DFT results

According to r2SCAN meta-GGA, Sc at the Si position paired with a H interstitial defect in 4H-carborundum (polytype 4H, total charge Q = -2, local symmetry Cs) has a mean distance from H to 3 Si neighbours (for the defect's H, 96-site cell, one k-point) of 1.842 Å and a net spin moment of 0 μB.